Relaxed structures from a DFT study of interstitial H in amorphous In-Sn-Zn oxide (In:Sn:Zn = 3:1:2)

They can include metastable forms and reference structures, such as a clean host or a free molecule. Learned potentials proposed many of the starting structures, and made any amorphous part.

A periodic cell (HIn30O85Sn10Zn20, charge -1), relaxed in r2SCAN:
146
Lattice="12.2868 0 0 0 12.2868 0 0 0 12.2868" pbc="T T T"
Zn 7.122 1.55 0.094
O 3.622 3.796 0.134
O 10.441 8.126 0.114
In 6.984 8.029 0.175
O 3.8 9.504 0.33
H 10.247 11.104 0.275
O 8.758 0.673 0.442
O 4.247 12.23 0.441
In 2.23 11.224 0.483
O 1.78 1.295 0.612
O 10.3 4.899 0.671
Zn 3.711 1.815 0.848
O 7.1 3.297 0.881
O 7.875 6.318 0.917
O 7.454 9.918 0.985
Zn 5.42 10.71 0.994
Zn 11.079 10.323 1.34
Zn 9.727 6.828 1.383
Sn 3.637 7.731 1.427
O 1.568 7.949 1.418
O 10.966 2.071 1.74
Zn 4.284 4.531 1.73
O 5.633 7.746 1.726
Zn 1.248 5.867 1.862
Zn 0.785 2.191 1.971
O 4.661 2.575 2.397
Sn 10.711 4.005 2.433
O 0.496 4.158 2.458
O 3.187 5.975 2.457
O 11.696 9.052 2.524
O 1.584 11.043 2.462
In 9.289 0.98 2.667
O 7.16 1.166 2.754
O 9.824 11.197 2.818
Sn 6.729 3.171 2.867
O 5.772 4.974 2.909
O 8.659 7.984 3.022
In 8.001 9.964 2.977
O 5.808 10.614 2.966
O 8.728 3.624 3.146
O 10.312 5.945 3.118
In 6.955 6.667 3.077
O 3.319 8.592 3.232
Sn 1.335 9.078 3.191
O 1.612 1.847 3.734
In 10.821 7.787 3.918
O 0.659 7.323 4.091
Zn 4.858 9.313 4.063
In 6.15 0.064 4.209
In 3.809 2.389 4.317
O 11.024 3.638 4.424
In 1.731 12.13 4.379
O 4.013 0.338 4.528
O 2.943 4.196 4.584
In 3.953 6.019 4.551
O 5.544 7.445 4.59
O 9.691 1.058 4.711
O 7.877 11.097 4.677
O 6.045 2.828 4.841
In 0.851 3.681 4.779
In 9.453 4.947 4.935
O 1.761 10.063 4.907
O 7.433 5.488 5.047
In 10.106 11.339 5.029
O 11.005 9.362 5.235
O 12.109 11.857 5.703
O 8.071 8.539 5.826
O 4.917 9.934 5.909
Zn 10.34 2.299 5.992
Zn 0.901 6.906 5.955
O 10.104 6.446 6.221
O 0.642 5.09 6.295
O 2.957 6.915 6.311
O 6.114 12.269 6.298
O 0.029 2.477 6.421
Sn 6.731 3.991 6.421
In 6.764 7.078 6.372
O 2.176 0.485 6.466
O 5.086 5.335 6.51
In 7.138 10.302 6.516
O 8.862 3.712 6.646
In 0.603 10.018 6.62
In 3.982 11.736 6.665
In 9.963 8.534 6.837
O 9.451 10.661 6.959
O 0.073 8.133 7.293
In 4.02 8.612 7.274
Sn 0.326 0.697 7.38
O 2.779 3.561 7.439
O 2.619 10.109 7.556
Sn 3.391 5.41 7.812
O 10.643 1.146 7.888
O 6.087 2.852 7.891
O 7.302 5.645 7.926
O 6.21 8.583 7.884
Zn 6.463 0.879 7.955
In 0.657 3.875 8.007
In 9.47 5.555 8.115
O 4.507 0.482 8.463
Zn 3.355 2.071 8.455
O 7.237 11.091 8.511
O 0.227 11.205 8.495
O 9.356 7.687 8.576
In 9.291 11.925 8.559
O 1.178 1.829 8.821
O 4.108 7.13 8.755
O 11.002 4.275 8.852
Zn 0.784 7.403 8.912
O 8.235 1.43 8.966
O 1.663 5.639 9.001
Zn 9.991 2.5 9.166
Zn 1.956 10.508 9.349
In 5.923 6.01 9.54
Zn 7.073 2.8 9.613
O 4.459 10.068 9.644
O 4.189 4.74 9.673
Sn 6.454 9.637 9.66
O 11.665 7.143 10.226
O 1.701 8.663 10.17
O 9.93 10.867 10.189
O 3.346 1.975 10.461
O 9.287 5.83 10.508
Sn 9.783 7.787 10.5
O 6.736 4.415 10.616
In 3.719 8.356 10.648
Zn 11.783 11.234 10.612
In 4.554 12.279 10.559
O 5.872 7.807 10.687
O 2.262 11.851 10.706
O 8.144 8.934 10.816
Sn 1.387 1.596 10.858
O 5.958 1.679 10.913
Zn 4.837 3.319 10.946
O 0.833 3.575 10.9
O 9.756 3.115 11.024
In 11.366 4.84 11.036
O 11.821 0.838 11.063
In 2.4 5.055 11.113
O 6.431 11.07 11.172
In 8.529 11 11.798
O 3.526 6.72 11.928
In 0.39 8.091 11.935
In 8.33 4.553 12.011
Zn 10.405 1.622 12.092
O 0.324 10.247 12.136
O 0.701 5.92 12.198

A periodic cell (HIn30O85Sn10Zn20, charge -1), relaxed in HSE06:
146
Lattice="12.2868 0 0 0 12.2868 0 0 0 12.2868" pbc="T T T"
Zn 7.132 1.566 0.071
O 3.625 3.808 0.126
O 10.45 8.113 0.126
In 6.978 8.034 0.172
O 3.79 9.495 0.336
H 10.211 11.076 0.269
O 8.748 0.658 0.443
O 4.247 12.224 0.424
In 2.225 11.227 0.473
O 1.778 1.308 0.609
O 10.298 4.88 0.688
Zn 3.705 1.815 0.843
O 7.154 3.285 0.897
O 7.876 6.33 0.88
O 7.419 9.922 0.979
Zn 5.386 10.696 1.018
Zn 11.072 10.28 1.309
Zn 9.713 6.818 1.393
Sn 3.626 7.727 1.427
O 1.56 7.938 1.42
Zn 4.299 4.537 1.726
O 5.62 7.729 1.708
O 10.934 2.077 1.76
Zn 1.253 5.849 1.847
Zn 0.764 2.184 1.975
O 4.68 2.577 2.385
Sn 10.693 4.008 2.454
O 0.475 4.152 2.467
O 3.194 5.977 2.467
O 11.716 9.078 2.546
O 1.614 11.049 2.455
In 9.294 0.925 2.649
O 7.188 1.185 2.809
O 9.8 11.164 2.819
Sn 6.755 3.18 2.874
O 5.804 4.969 2.883
O 8.617 7.979 3.021
In 7.988 9.956 2.967
O 5.804 10.611 2.982
O 10.335 5.97 3.128
In 6.93 6.677 3.078
O 8.719 3.709 3.17
O 3.316 8.615 3.208
Sn 1.349 9.094 3.184
O 1.61 1.841 3.734
In 10.861 7.795 3.912
O 0.679 7.358 4.104
Zn 4.844 9.305 4.08
In 6.154 0.052 4.21
In 3.831 2.394 4.291
O 11.016 3.659 4.435
In 1.734 12.137 4.385
O 4.021 0.358 4.534
O 2.948 4.179 4.582
In 3.943 6 4.575
O 5.519 7.423 4.593
O 9.729 1.034 4.677
O 7.868 11.076 4.675
O 6.043 2.866 4.834
In 0.849 3.666 4.774
In 9.443 4.974 4.94
O 1.747 10.083 4.896
In 10.102 11.322 5.03
O 7.423 5.506 5.066
O 10.97 9.343 5.242
O 12.106 11.842 5.715
O 8.044 8.531 5.859
O 4.91 9.926 5.926
Zn 10.34 2.298 5.96
Zn 0.915 6.902 5.96
O 10.095 6.444 6.242
O 0.65 5.079 6.273
O 2.973 6.901 6.326
O 6.105 12.259 6.289
O 0.035 2.467 6.416
Sn 6.738 4.005 6.413
In 6.743 7.072 6.383
O 2.17 0.463 6.471
O 5.091 5.335 6.533
In 7.127 10.297 6.51
O 8.85 3.72 6.625
In 0.617 10.024 6.623
In 3.981 11.731 6.666
In 9.933 8.532 6.838
O 9.448 10.662 6.955
O 0.107 8.146 7.285
In 4.019 8.607 7.294
Sn 0.32 0.693 7.379
O 2.775 3.577 7.461
O 2.632 10.105 7.554
Sn 3.397 5.411 7.831
Zn 6.451 0.895 7.931
O 10.645 1.136 7.882
O 6.099 2.865 7.87
O 7.313 5.658 7.94
O 6.191 8.567 7.895
In 0.656 3.881 7.985
In 9.48 5.564 8.118
O 4.502 0.477 8.459
Zn 3.32 2.053 8.453
O 7.238 11.061 8.49
O 0.243 11.211 8.491
In 9.272 11.93 8.54
O 9.401 7.682 8.594
O 1.163 1.829 8.82
O 11.009 4.279 8.844
O 4.107 7.127 8.764
O 8.229 1.431 8.941
Zn 0.791 7.414 8.918
O 1.667 5.636 8.999
Zn 9.999 2.496 9.155
Zn 1.962 10.507 9.352
In 5.931 6.011 9.541
Zn 7.069 2.81 9.594
O 4.2 4.754 9.678
Sn 6.456 9.632 9.653
O 4.468 10.059 9.659
O 11.677 7.191 10.238
O 1.727 8.663 10.178
O 9.902 10.937 10.195
O 3.337 1.969 10.459
O 9.335 5.817 10.519
Sn 9.791 7.771 10.521
O 6.755 4.426 10.613
Zn 11.763 11.252 10.618
In 4.559 12.28 10.553
O 5.883 7.805 10.683
In 3.732 8.354 10.656
O 2.262 11.857 10.712
O 8.156 8.922 10.813
Sn 1.387 1.599 10.858
O 5.954 1.688 10.9
Zn 4.827 3.32 10.934
O 0.838 3.573 10.91
O 9.761 3.114 11.019
In 11.367 4.816 11.048
O 11.834 0.849 11.085
In 2.396 5.056 11.11
O 6.445 11.072 11.135
In 8.507 10.995 11.79
O 3.509 6.727 11.931
In 0.408 8.089 11.928
In 8.338 4.559 12.011
Zn 10.396 1.623 12.098
O 0.328 10.239 12.123
O 0.7 5.912 12.184

A periodic cell (HIn30O85Sn10Zn20, charge -1), relaxed in r2SCAN:
146
Lattice="12.2868 0 0 0 12.2868 0 0 0 12.2868" pbc="T T T"
O 0.242 10.354 0.01
In 7.049 8.109 0.126
O 10.399 8.129 0.075
Zn 7.163 1.613 0.164
O 3.575 3.817 0.161
O 3.731 9.551 0.297
In 2.216 11.256 0.527
O 4.178 12.278 0.512
O 8.805 0.705 0.557
O 1.736 1.32 0.623
O 10.277 4.931 0.675
Zn 3.66 1.856 0.895
O 7.066 3.374 0.877
O 7.837 6.362 0.92
O 7.566 10.042 0.865
Zn 5.387 10.724 0.947
Zn 9.705 6.865 1.339
Sn 3.643 7.789 1.424
O 1.569 7.981 1.421
O 11.013 2.12 1.746
Zn 4.252 4.582 1.745
O 5.652 7.866 1.678
Zn 11.491 10.723 1.652
Zn 1.257 5.912 1.903
Zn 0.771 2.243 1.99
O 4.623 2.627 2.414
Sn 10.711 4.05 2.433
O 0.494 4.21 2.503
O 3.205 6.055 2.502
O 11.679 9.014 2.476
O 1.295 11.113 2.458
In 9.273 1.118 2.716
O 7.109 1.187 2.729
O 9.974 11.328 2.716
In 8.106 10.063 2.837
Sn 6.697 3.202 2.862
O 5.764 5.019 2.907
O 5.859 10.61 2.903
In 6.943 6.734 3.025
O 8.658 8.056 2.966
O 8.744 3.493 3.123
O 10.215 5.949 3.14
O 3.318 8.774 3.159
Sn 1.302 9.055 3.209
O 1.574 1.864 3.761
In 10.771 7.812 3.876
Zn 4.908 9.316 4.046
O 0.629 7.302 4.092
In 6.141 0.038 4.166
In 3.791 2.378 4.334
O 11.007 3.641 4.425
In 1.642 12.156 4.412
O 3.986 0.318 4.51
O 2.92 4.186 4.582
In 3.989 5.977 4.586
O 5.546 7.446 4.571
O 7.943 11.086 4.605
O 9.653 1.046 4.756
O 6.013 2.836 4.823
In 0.826 3.675 4.808
O 1.711 10.087 4.887
In 9.454 4.95 4.979
O 7.431 5.468 5.023
In 10.088 11.346 5.078
O 10.979 9.367 5.222
O 12.076 11.865 5.735
O 8.087 8.528 5.8
O 4.938 9.922 5.9
Zn 10.265 2.331 5.986
Zn 0.899 6.891 5.96
O 0.625 5.075 6.314
O 10.094 6.391 6.297
O 2.95 6.904 6.31
O 6.128 12.235 6.252
Sn 6.713 3.977 6.398
In 6.795 7.061 6.354
O 2.147 0.532 6.477
O 12.176 2.465 6.499
O 5.061 5.305 6.497
In 7.181 10.298 6.493
O 8.815 3.649 6.631
In 0.585 10.008 6.631
In 3.952 11.719 6.617
In 9.977 8.487 6.843
O 9.433 10.626 7.011
O 0.063 8.118 7.292
In 4.033 8.615 7.3
Sn 0.274 0.693 7.427
O 2.73 3.55 7.442
O 2.597 10.103 7.469
O 6.062 2.768 7.819
Sn 3.358 5.395 7.819
Zn 6.411 0.791 7.945
O 7.256 5.577 7.917
O 6.206 8.506 7.864
In 0.615 3.893 8.043
O 10.59 0.941 8.122
In 9.421 5.553 8.224
Zn 3.296 2.037 8.435
O 4.461 0.443 8.461
O 9.239 7.658 8.535
O 7.211 11.073 8.526
O 0.323 11.217 8.484
O 1.141 1.845 8.849
O 4.061 7.104 8.763
O 10.965 4.234 8.886
In 9.471 11.505 8.866
O 1.639 5.646 9.019
Zn 0.75 7.437 8.956
O 8.112 1.457 9.075
Zn 10.124 2.407 9.277
Zn 2.072 10.515 9.305
Zn 6.909 2.953 9.537
In 5.88 6.061 9.53
O 4.338 9.916 9.457
Sn 6.347 9.604 9.622
O 4.17 4.721 9.675
H 8.022 0.986 9.92
O 10.562 9.906 9.905
O 11.658 7.054 10.238
O 1.618 8.722 10.238
Sn 9.857 8.015 10.389
O 3.32 1.983 10.465
O 9.274 5.921 10.513
In 4.496 0.077 10.603
O 6.692 4.486 10.63
Zn 11.914 11.121 10.569
O 5.815 7.823 10.71
In 3.643 8.328 10.659
O 8.069 9.024 10.72
O 2.24 11.844 10.726
Sn 1.339 1.602 10.878
O 0.775 3.58 10.936
O 5.987 1.709 10.95
O 9.707 3.09 11.05
Zn 4.801 3.34 10.996
In 11.336 4.951 11.038
O 11.787 0.743 11.064
In 2.349 5.07 11.136
O 6.137 11.017 11.171
In 8.366 11.196 11.573
In 8.32 4.617 11.981
O 3.515 6.713 11.96
In 0.28 8.135 12.013
Zn 10.425 1.63 12.127
O 0.692 5.948 12.253

A periodic cell (HIn30O85Sn10Zn20, charge -1), relaxed in r2SCAN:
146
Lattice="12.2868 0 0 0 12.2868 0 0 0 12.2868" pbc="T T T"
O 10.391 8.191 0.006
O 0.159 10.537 0.004
Zn 7.217 1.632 0.095
O 3.709 3.826 0.108
O 0.642 6.042 0.132
In 7.018 8.004 0.111
O 3.776 9.591 0.309
O 10.312 4.2 0.397
O 4.224 0.008 0.464
In 2.222 11.297 0.517
O 8.796 0.696 0.624
O 1.781 1.303 0.625
Zn 3.745 1.889 0.837
O 7.5 9.972 0.833
O 7.042 3.353 0.909
O 7.911 6.312 0.942
Zn 5.409 10.718 0.906
Zn 9.657 7.117 1.369
Sn 3.649 7.813 1.44
O 1.617 8.168 1.385
Zn 4.25 4.591 1.745
O 5.658 7.788 1.674
Zn 11.486 10.769 1.679
O 11.049 1.996 1.844
Zn 0.816 2.211 2.001
Zn 1.187 6.012 2.097
O 4.623 2.618 2.447
Sn 10.758 3.993 2.357
O 0.538 4.162 2.492
O 3.196 6.071 2.498
O 11.69 9.023 2.475
O 1.309 11.147 2.469
O 9.953 11.298 2.737
In 9.267 1.09 2.752
O 7.123 1.213 2.807
O 10.385 5.951 2.759
In 8.084 10.041 2.805
Sn 6.695 3.208 2.895
O 5.739 5.012 2.95
O 5.845 10.58 2.909
In 6.944 6.707 3.044
O 8.655 8.039 2.984
O 8.735 3.592 3.145
O 3.352 8.801 3.178
Sn 1.337 9.113 3.2
O 1.602 1.864 3.788
In 10.879 7.739 3.878
O 0.77 7.239 3.961
In 6.101 0.022 4.126
Zn 4.913 9.307 4.117
In 3.781 2.378 4.359
O 11.015 3.679 4.382
In 1.658 12.171 4.441
O 3.969 0.299 4.542
O 5.542 7.438 4.545
O 2.915 4.188 4.584
In 3.99 5.961 4.573
O 7.95 11.1 4.553
O 9.659 1.057 4.786
In 0.823 3.691 4.79
O 6.029 2.873 4.904
In 9.474 5 4.867
O 1.744 10.096 4.909
O 7.458 5.508 5.032
In 10.148 11.348 5.025
O 11.09 9.411 5.215
O 10.334 6.703 5.601
O 12.12 11.905 5.722
Zn 0.888 6.897 5.906
O 7.994 8.504 5.944
Zn 10.271 2.371 5.987
O 4.984 9.834 6.031
O 6.102 12.212 6.221
O 0.568 5.091 6.31
O 2.958 6.865 6.252
Sn 6.777 4.052 6.439
In 6.665 7.051 6.371
In 7.219 10.361 6.402
O 2.165 0.617 6.543
O 12.175 2.479 6.489
O 5.088 5.342 6.558
In 0.538 10.008 6.627
In 3.924 11.685 6.64
O 8.986 3.808 6.65
In 9.972 8.466 6.753
O 9.474 10.627 6.909
O 0.191 8.091 7.311
Sn 0.25 0.709 7.426
O 2.739 3.591 7.42
In 3.878 8.608 7.359
O 2.54 10.206 7.483
Zn 6.263 1.029 7.723
Sn 3.28 5.452 7.869
O 7.374 5.56 7.887
O 6.376 2.902 7.979
In 0.594 3.893 8.016
O 10.536 0.935 8.08
O 5.862 7.901 8.153
O 4.453 0.494 8.414
Zn 3.176 2.01 8.378
In 9.385 5.262 8.444
O 9.553 7.364 8.404
O 7.334 10.524 8.451
O 0.253 11.262 8.515
O 3.175 7.329 8.814
In 9.367 11.485 8.765
O 1.069 1.894 8.88
O 7.8 0.779 8.979
Zn 0.957 7.449 8.998
O 11.028 4.096 9.101
O 1.534 5.436 9.17
Zn 1.984 10.582 9.327
O 4.322 9.914 9.432
Zn 10.449 2.187 9.525
In 6.011 6.089 9.477
O 4.253 4.946 9.601
H 7.315 0.317 9.682
Zn 7.347 2.725 9.703
Sn 6.281 9.443 9.666
O 10.46 9.927 9.836
O 11.759 7.112 10.255
Sn 9.905 7.979 10.296
O 3.326 2.065 10.403
O 1.519 8.915 10.376
In 4.522 0.122 10.561
O 6.716 4.487 10.597
O 9.37 5.867 10.582
Zn 11.773 11.22 10.557
In 3.53 8.379 10.693
O 8.032 8.735 10.663
O 2.227 11.934 10.72
O 9.03 2.732 10.769
Zn 4.901 3.422 10.836
O 5.66 7.773 10.792
Sn 1.353 1.654 10.907
O 5.996 1.716 10.924
O 11.638 0.99 10.956
In 11.494 5.089 11.098
O 6.209 11.03 11.056
O 0.805 3.583 11.209
In 2.345 5.077 11.259
In 8.438 11.141 11.616
In 8.295 4.577 11.992
O 3.423 6.748 11.992
In 0.261 8.245 12.059
Zn 10.302 1.825 12.208

A periodic cell (HIn30O85Sn10Zn20, charge -1), relaxed in HSE06:
146
Lattice="12.2868 0 0 0 12.2868 0 0 0 12.2868" pbc="T T T"
O 10.419 8.161 0.004
O 0.166 10.511 0.002
Zn 7.204 1.656 0.122
O 3.705 3.838 0.096
O 0.666 6.029 0.106
In 7.01 8.018 0.108
O 3.748 9.577 0.307
O 10.3 4.377 0.435
O 4.206 0.006 0.465
In 2.211 11.296 0.508
O 8.753 0.665 0.647
O 1.765 1.315 0.62
Zn 3.726 1.894 0.838
O 7.469 9.982 0.831
O 7.078 3.371 0.934
O 7.901 6.339 0.923
Zn 5.372 10.705 0.923
Zn 9.654 7.112 1.388
Sn 3.631 7.81 1.438
O 1.594 8.135 1.401
Zn 4.268 4.603 1.731
O 5.635 7.791 1.654
Zn 11.486 10.739 1.679
O 10.99 2.04 1.803
Zn 0.777 2.221 1.989
Zn 1.198 6.006 2.082
O 4.634 2.631 2.435
Sn 10.732 4.025 2.358
O 0.509 4.169 2.49
O 3.205 6.073 2.505
O 11.696 9.032 2.53
O 1.321 11.144 2.458
In 9.265 1.06 2.74
O 9.944 11.284 2.734
O 10.393 5.982 2.808
In 8.071 10.046 2.8
O 7.136 1.244 2.855
Sn 6.715 3.234 2.913
O 5.754 5.022 2.94
O 5.837 10.59 2.925
In 6.92 6.732 3.03
O 8.609 8.052 2.976
O 8.731 3.663 3.16
O 3.345 8.824 3.153
Sn 1.344 9.122 3.199
O 1.58 1.86 3.777
In 10.925 7.739 3.924
O 0.791 7.266 3.99
In 6.101 0.024 4.129
Zn 4.894 9.303 4.127
In 3.789 2.382 4.328
O 11.011 3.701 4.375
O 3.974 0.326 4.547
O 5.52 7.425 4.539
O 7.943 11.099 4.549
In 1.64 12.182 4.451
O 2.914 4.171 4.579
In 4 5.933 4.584
O 9.692 1.052 4.752
In 0.817 3.682 4.782
O 6.038 2.912 4.901
In 9.465 5.037 4.854
O 1.722 10.12 4.896
O 7.451 5.524 5.042
In 10.137 11.348 5.039
O 11.066 9.416 5.258
O 10.302 6.726 5.618
O 12.109 11.899 5.733
Zn 10.283 2.41 5.919
Zn 0.941 6.882 5.924
O 7.947 8.518 5.96
O 4.973 9.835 6.039
O 6.087 12.216 6.216
O 0.57 5.071 6.295
O 2.998 6.834 6.267
Sn 6.803 4.064 6.437
In 6.644 7.046 6.363
In 7.199 10.379 6.404
O 2.151 0.6 6.542
O 12.17 2.466 6.495
O 8.997 3.833 6.622
O 5.108 5.325 6.565
In 0.548 10.004 6.631
In 3.916 11.687 6.639
In 9.907 8.49 6.748
O 9.432 10.647 6.911
O 0.268 8.091 7.304
Sn 0.237 0.699 7.431
O 2.747 3.598 7.434
In 3.889 8.608 7.387
O 2.559 10.204 7.468
Zn 6.254 1.036 7.726
Sn 3.308 5.443 7.881
O 7.402 5.569 7.882
O 6.441 2.902 7.965
In 0.608 3.893 8.005
O 10.552 0.892 8.129
O 5.868 7.879 8.152
O 4.445 0.488 8.418
Zn 3.152 1.998 8.381
In 9.412 5.291 8.421
O 9.594 7.378 8.4
O 7.319 10.503 8.45
O 0.284 11.251 8.502
O 3.185 7.307 8.812
In 9.355 11.465 8.786
O 1.058 1.889 8.879
O 7.782 0.761 8.987
Zn 0.969 7.438 9
O 11.035 4.108 9.08
O 1.562 5.412 9.178
Zn 2.008 10.569 9.324
O 4.322 9.85 9.408
Zn 10.475 2.198 9.52
In 6.053 6.078 9.47
O 4.304 4.948 9.579
H 7.303 0.278 9.674
Zn 7.373 2.702 9.723
Sn 6.277 9.426 9.663
O 10.483 9.895 9.799
O 11.764 7.101 10.255
Sn 9.915 7.978 10.299
O 3.312 2.06 10.408
O 1.541 8.898 10.382
O 9.372 5.872 10.547
Zn 11.778 11.187 10.547
In 4.519 0.148 10.574
O 6.749 4.479 10.595
In 3.542 8.346 10.69
O 8.035 8.72 10.66
O 2.233 11.932 10.724
O 9.076 2.721 10.807
Zn 4.906 3.438 10.832
O 5.676 7.757 10.783
Sn 1.348 1.65 10.905
O 5.989 1.727 10.942
O 11.659 0.955 10.964
O 6.164 11.015 11.033
In 11.49 5.095 11.093
O 0.786 3.571 11.202
In 2.325 5.067 11.267
In 8.396 11.136 11.597
In 8.306 4.601 11.994
O 3.416 6.741 11.998
In 0.279 8.225 12.041
Zn 10.274 1.71 12.184

A periodic cell (In30O85Sn10Zn20), relaxed in r2SCAN:
145
Lattice="12.2868 0 0 0 12.2868 0 0 0 12.2868" pbc="T T T"
O 0.672 6.038 0.048
O 3.704 3.779 0.122
In 6.985 8.074 0.079
O 3.742 9.553 0.274
Zn 7.044 1.518 0.424
O 8.722 0.531 0.454
O 10.292 4.499 0.453
In 2.205 11.252 0.499
O 4.207 12.237 0.499
O 1.777 1.26 0.61
O 7.461 10.052 0.735
Zn 3.749 1.846 0.855
O 7.842 6.334 0.868
O 7.056 3.351 0.972
Zn 5.35 10.658 0.981
Zn 9.621 7.01 1.354
Sn 3.634 7.782 1.417
O 1.593 8.107 1.367
O 10.971 2.013 1.731
Zn 4.263 4.553 1.744
O 5.642 7.841 1.661
Zn 11.491 10.746 1.67
Zn 0.812 2.202 1.956
Zn 1.216 5.973 2.022
Sn 10.754 3.997 2.337
O 0.532 4.141 2.433
O 11.661 8.981 2.438
O 1.285 11.099 2.442
O 4.652 2.586 2.455
O 3.204 6.039 2.482
O 7.128 1.16 2.7
In 8.092 10.082 2.697
O 9.969 11.338 2.703
In 9.287 1.124 2.785
O 10.259 5.909 2.842
O 8.618 8.062 2.922
O 5.858 10.572 2.939
Sn 6.705 3.205 2.954
O 5.74 5.006 2.97
In 6.924 6.731 2.993
O 3.341 8.793 3.137
O 8.76 3.444 3.153
Sn 1.316 9.064 3.175
O 1.602 1.805 3.739
O 0.745 7.207 3.946
In 10.857 7.695 3.858
Zn 4.897 9.268 4.101
In 6.158 0.031 4.176
O 11.038 3.626 4.341
In 3.783 2.313 4.354
In 1.687 12.118 4.422
O 4.008 0.252 4.55
O 5.553 7.383 4.543
O 7.982 11.041 4.521
O 2.926 4.126 4.553
In 4.023 5.884 4.558
O 9.664 1.013 4.821
In 0.834 3.646 4.76
O 6.068 2.74 4.908
In 9.487 4.921 4.888
O 1.735 10.047 4.878
In 10.159 11.297 4.981
O 7.451 5.321 5.074
O 11.081 9.365 5.176
O 10.343 6.64 5.607
O 12.133 11.858 5.723
Zn 0.903 6.857 5.881
O 7.986 8.385 5.945
O 4.949 9.794 6.013
Zn 10.312 2.28 6.075
O 2.994 6.803 6.225
O 0.607 5.052 6.284
In 7.181 10.238 6.314
O 6.164 12.172 6.276
O 12.265 2.438 6.441
In 6.672 6.892 6.354
O 2.207 0.568 6.529
Sn 6.816 3.854 6.534
O 5.11 5.184 6.583
In 0.527 9.959 6.59
O 9.071 3.752 6.687
In 9.973 8.392 6.719
In 3.982 11.668 6.668
O 9.493 10.54 6.88
O 0.17 8.049 7.291
In 3.838 8.579 7.345
Sn 0.315 0.673 7.403
O 2.777 3.535 7.427
O 2.487 10.2 7.475
Sn 3.308 5.405 7.854
O 7.376 5.432 7.914
O 10.57 1.075 7.958
O 6.64 2.569 8.023
In 0.638 3.848 7.981
Zn 6.499 0.591 8.081
O 5.857 7.783 8.104
O 7.211 10.56 8.345
Zn 3.274 1.981 8.392
In 9.408 5.205 8.389
O 9.523 7.362 8.413
O 4.51 0.423 8.469
O 0.119 11.226 8.544
In 9.391 11.676 8.532
O 3.147 7.27 8.784
O 1.096 1.849 8.87
Zn 0.944 7.387 8.975
O 11.086 4.12 9.087
O 1.524 5.396 9.159
O 4.29 9.781 9.314
Zn 1.906 10.541 9.321
O 7.96 0.502 9.527
Zn 10.524 2.226 9.518
In 6.036 5.983 9.504
Sn 6.247 9.346 9.53
O 4.244 4.893 9.614
Zn 7.43 2.434 9.885
O 11.687 7.141 10.224
O 9.916 10.688 10.311
O 3.353 2.035 10.402
Sn 9.768 7.778 10.36
O 1.5 8.859 10.352
O 9.288 5.79 10.521
In 4.524 0.088 10.601
O 6.71 4.344 10.597
O 8.013 8.74 10.577
Zn 11.723 11.347 10.618
O 5.676 7.714 10.747
In 3.523 8.325 10.659
O 2.223 11.897 10.703
O 9.174 2.791 10.828
O 11.649 1.046 10.927
Sn 1.385 1.641 10.895
Zn 4.94 3.364 10.891
O 6.093 10.875 10.972
O 5.963 1.635 11.131
In 11.529 5.043 11.079
O 0.834 3.556 11.217
In 2.392 5.038 11.215
In 8.149 11.303 11.346
In 8.27 4.529 11.998
O 3.452 6.71 11.977
In 0.233 8.226 12.034
Zn 10.216 1.699 12.16
O 10.338 8.133 12.279
O 0.134 10.502 12.257
